First-principles data

formula & space group & system & method & remark & result & lab value \\
\hline
orthorhombic Co₃Ir₃NbW & Amm2 & nickel incorporated on the cobalt sublattice (Ni_Co) (site 2 of 2), substituted fraction x = 1/12 & HSE & doubtful: the cell isn't fully relaxed & density of states within about 0.4 eV of the Fermi level 0.330 states/eV per atom; spin polarisation near the Fermi level 14.11 %; net spin moment of the cell 13.67 μB; largest spin moment on one atom 2.028 μB & - \\
Ir₃Mg₂Zn₆ & - & thin (100)-oriented layer, around 9 Å in thickness, indices relative to the ordered structure's axes, outermost Mg exchanged for Cd & HSE & - & calculated band gap 0.00 eV & - \\
Ta2WMoO11 & R3m & sheet, 2 layers & HISS & doubtful & ionization potential 10.82 eV & - \\
K₂NaNbSe₄ & - & thin (100)-oriented layer, roughly 12 angstroms thick, using the ordered phase's crystallographic axes & HISS+SOC & - & ionization potential 6.41 eV & - \\
MgSn2O3 & C2/m & - & SCAN & - & onset of strong absorption (10 per μm) 2.618 eV; reflectance at 589 nm 20.20 %; refractive index at 589 nm 2.632; extinction coefficient at 589 nm 0.001; refractive index at 193 nm 1.637; extinction coefficient at 193 nm 1.241 & - \\
tetragonal Cl₄CuSr & I4/mcm & - & GGA-PBEsol & - & net magnetic moment 0.16 μB per atom & - \\
orthorhombic BeSiN2 & Pna21 & Se substituting for Be, 12.5% Se & DD-RSH-CAM & - & calculated widest gap near the Fermi level 3.779 eV; calculated gap between filled and empty levels 3.779 eV & - \\
Ca4SnP & P4/mmm & (101) surface, 12.3 Å film & PET-OMat-S (machine-learned potential) & - & surface energy 0.40 J/m² & - \\
rhombohedral ordered Hg₀.₂Zn₀.₈S₀.₆Te₀.₄ & R3m & - & Stillinger-Weber (force field) & - & bulk modulus 89 GPa & - \\
Ti5Ga2Sn & Fmmm & In substituting for Sn, 1 in 4 & r²SCAN & - & density of states within about 0.4 eV of the Fermi level 1.178 states/eV per atom & - \\
monoclinic Ba₂CaO₆Ta & C2/m & - & GGA-PBEsol & - & density of states within about 0.4 eV of the Fermi level 0.888 states/eV per atom & - \\
orthorhombic As₂BaCdSr (110) & Cmc2₁ & 8.7 Å thick & LDA & - & electron affinity 2.47 eV & - \\
orthorhombic NbO₅V & Pnma & manganese incorporated on the vanadium sublattice (Mn_V), substituted fraction x = 1/4 & BEEF-vdW & - & net spin moment of the cell 2 μB; largest spin moment on one atom 1.438 μB & - \\
hexagonal Ga₃Pd₂RhSc₃ & P6̄2m & neutral hydrogen in an interstitial position (Hᵢ), calculated in a cell of 27 atoms & GGA-PBEsol & - & density of states within about 0.4 eV of the Fermi level 0.616 states/eV per atom & - \\
Zr2ZnIn & I4/mmm & (100) surface, 6.5 Å film & HSE & - & work function 3.74 eV & - \\
Mn₃Sn₂ & - & thin (101̄1)-oriented layer, ~9 Å thick, outermost Sn replaced by Pb & HSE & doubtful: the result may owe much to the strain of another method's geometry & net magnetic moment 2.10 μB per atom & - \\
tetragonal Cu₂TaZn₃ (110) & P4/mmm & 6.0 Å thick & r2SCAN+SOC & - & density of states within about 0.2 eV of the Fermi level 0.573 states/eV per atom & - \\
V & Im-3m & (111) surface, 3.4 Å film & r2SCAN-L & - & work function 4.19 eV & V (bcc, Im-3m): work function 4.3 eV (photoelectric emission) \\
cubic CoMnRhSi & F4̄3m & - & r2SCAN+rVV10 & - & net magnetic moment 1.25 μB per atom & - \\
orthorhombic Bi₂CaNbO₈ (010) & Cmmm & 7.1 Å thick & mTASK & - & work function 5.61 eV & - \\
Ir3Co & C2/m & Pd substituting for Ir (next to 3 Co and 9 Ir), 1 in 27 & r²SCAN & - & density of states within about 0.4 eV of the Fermi level 0.961 states/eV per atom; spin polarisation near the Fermi level -17.07 %; net spin moment of the cell 16.93 μB; largest spin moment on one atom 1.936 μB & - \\
monoclinic AlIn₅P₆ & C2 & - & GGA-PBEsol & doubtful: it relaxed to a cell whose proportions differ from the given one's by over 8% & calculated widest gap near the Fermi level 0.949 eV; calculated gap between filled and empty levels 0.949 eV & - \\
tetragonal In₂ZnZr₃ & P4/mmm & - & GGA-PBEsol & - & formation energy -0.36 eV per atom & - \\
trigonal Bi₄Se₇Si & P3̄m1 & tellurium incorporated on the bismuth sublattice (Te_Bi) (site 1 of 2), substituted fraction x = 1/12 & rVV10 & - & substitution energy 1.47 eV & - \\